Computed values

Calculations on Mn substituting for Sc in rock-salt ScS [Fm-3m] (1 in 16) with HSE06 hybrid DFT (remark: doubtful: it includes the strain energy of another functional's geometry) yield a substitution energy of 1.81 eV.

With mBEEF, we obtain for Mn substituting for Cr in VMo2CrO6 [R3] (1 in 4) (remark: doubtful: it includes the strain energy of another functional's geometry) a substitution energy of 0.91 eV.